Al2Cd3Ge3O12 (110) in Ia-3d / r²SCAN+rVV10 / surface energy per unit area: 1.69 J/m^2
Hf3LiN4 in I4/mmm / r²SCAN+rVV10 / elongation of the Wulff shape: 1.06 / flatness of the equilibrium crystal shape: 1 / area-weighted mean surface energy from the Wulff construction: 1.69 J/m^2 / nanoparticle formation energy (size 5 nm): -1.710 eV per atom / sphericity of the Wulff shape: 0.81 / {001} Wulff area fraction: 29.3 %
Sr7Mg16InO24 in Fmm2 / PBE0 / atomic volume: 12.2 Å^3/atom
lithium aluminum selenide (LiAlSe2) in Pna2_1, (010) surface / band alignment in G0W0 (on r²SCAN's bands) / G0W0 ionization potential: 7.78 eV / E_vac − E_CBM (G0W0, most stable face): 2.72 eV
O14Sr5W3 in Aea2 / r2SCAN meta-GGA / formation energy: -2.88 eV per atom
La4O12ThTi2 in C2/m, spin-restricted / r2SCAN meta-GGA / atomic volume: 14.9 Å^3/atom
NaGeSbO5 in C2/c / r2SCAN meta-GGA / ρ: 5.00 g/cm³ / energy above the lowest-energy combination of other phases: -18 meV/atom / E_coh: 4.53 eV per atom
Al2SnTi5 in Fmmm / r2SCAN meta-GGA (remark: the magnetic order is undecided) / largest atom-resolved magnetic moment: 0.77 μB / net magnetization: 0.00 T / absolute DOS spin polarization at EF: 0.00 % / E(lowest non-FM order) − E(FM): -10 meV per magnetic atom
AsCa2I in R-3m / r2SCAN meta-GGA / magnetic moment: 0.00 μB per atom
Mg15S8SnTe8 in C2 / r2SCAN meta-GGA / r2SCAN-calculated ε_inf: 4.92
Cu2ErScTe4 in P2/m / the study of doping limits (r²SCAN+rVV10, against HSE06's band edges) / n-type doping limit below the CBM: 0.69 eV / p-type pinning level E_pin − E_VBM: -0.45 eV
ordered Hg0.5Zn0.5B2C8N8 in P-3m1 / HSE06+D3 / formation energy: 0.34 eV per atom